compound	symmetry	case	theory	remark	result
TiN(001)–amorphous HfO2–TiN(001) junction	-	model's 15 O atoms bonded to three Hf and one Ti in the amorphous HfO2 in a stack	PBEsol on r²SCAN geometries	atoms' shifts narrowly missed their lab check; one small model of the interface; the stack has a lower, rebuilt form; the shift's zero is unsure by a few tenths of an eV	site-averaged initial-state O 1s XPS shift relative to the mean line 3 to 5.5 Å away from the metal in amorphous HfO2 0.31 eV; min. initial-state O 1s BE shift vs. the mean BE in a-HfO2, 3–5.5 Å from the metal -0.08 eV; maximum O 1s initial-state CLS with respect to the average line position 3–5.5 Å from the metal in a-HfO2 0.81 eV
isolated neutral Rb–Cd atom pair	-	ΔE = E_pair − ΣE_atom, lowest electronic state identified	scalar-relativistic r²SCAN	not checked against measurements	V(r = 0.3 Å) 10575.8 eV; V(r = 0.35 Å) 7201.8 eV; V(r = 0.4 Å) 5093.2 eV; V(r = 0.45 Å) 3584.6 eV; V(r = 0.5 Å) 2596.8 eV; V(r = 0.6 Å) 1478.3 eV
surface step CHCHC(ads) → CHC(ads) + CH(ads) on CsCl-structured RuSi(110) with mixed Ru/Si termination	-	-	harmonic transition-state theory on RPBE//rev-vdW-DF2	-	log10 k_fwd (s⁻¹) at 200 °C -3.2; log10 k_fwd (s⁻¹) at 300 °C -0.2; log10 k_fwd (s⁻¹) at 400 °C 1.8; log10 of the reverse rate constant in s⁻¹ at 300 °C, per site at unit coverages 7.6
Al	Fm-3m	in uniaxial strain normal to (100), lateral lattice held	r2SCAN	past the first instability in r2SCAN	in-plane normal stress component parallel to [010] at the stress maximum (positive if tensile) 7.18 GPa; normal stress along the in-plane direction transverse to [010] at the highest stress (tensile positive, compressive negative) 7.18 GPa; d_min(Al–Al) at peak stress (neighbor pairs of the unstrained lattice) 2.82 angstrom; d_max(Al–Al) at peak stress over the neighbour pairs of the undeformed lattice 3.27 angstrom
non-crystalline In-Zn oxide of metal composition In:Zn = 1:1	-	O atom (bonded to 2 In and 2 Zn; 3.23 Å from the defect) at an O vacancy (charge 0; the missing O was bonded to 3 In and 1 Zn; nearest metals Zn at 1.8 Å, In at 2.0 Å, In at 2.5 Å, In at 2.7 Å and Zn at 2.8 Å)	r2SCAN	such values missed their lab check; a learned potential made the glass	nuclear quadrupole coupling constant C_Q of ¹⁷O -2.17 MHz; EFG tensor asymmetry 0.28
H/Si(001)-(2×1) (fully covered apart from the reacting sites)	-	band of the Ge-H stretch of GeH bonded to Cl and two Si (one mode per cell) at the reacting site before the step Cl* + H* → HCl(g) (with one atom from each of two neighbouring top atoms that aren't dimerised (GeH-Cl and GeH-H); each site atom also has an outer H), 2.4 nm² supercell	r²SCAN+rVV10	-	wave number (harmonic) 2059 cm⁻¹; ν_anh (Morse estimate) 1978 cm⁻¹; harmonic freq. (deuterated, H → D) 1465 cm⁻¹
amorphous Al2O3 surface with an OH density of 7.2 nm⁻²	-	reaction MoCl5 → MoCl4* + Cl* at a full inhibitor layer of methanesulfonic acid (bound by MeSO3H + OH* → CH3SO3* + H2O; 3.6 per nm²), 10 Pa gas pressure, 1.11 nm² cell	transition-state theory on HSE06-D3(BJ)//r²SCAN+rVV10	not checked against measurements; a surface atom is drawn up, over an unknown barrier; one patch of a glass that a learned potential made; the product can fall back, so it assumes a further step that takes 1 s; the slab has a lower form; with estimated vibrations	log10 of the net rate per site in s⁻¹ at 250 °C, ignoring competing reactions -18.7; log10 of the net rate per site in s⁻¹ at 400 °C, ignoring competing reactions -15.1; log10 of the net rate per site in s⁻¹ at 550 °C, ignoring competing reactions -12.9
the reaction Al(CH3)2Cl* → Al(CH3)2* + Cl* on Rh(211)	-	-	r²SCAN+rVV10//rev-vdW-DF2	the same calculation in rev-vdW-DF2 missed its lab check; it probably has a faster way to split; the slab's lower magnetic state isn't used	activation energy from the adsorbed reactant 0.06 eV; apparent activation barrier, referenced to the gas-phase reactant -2.82 eV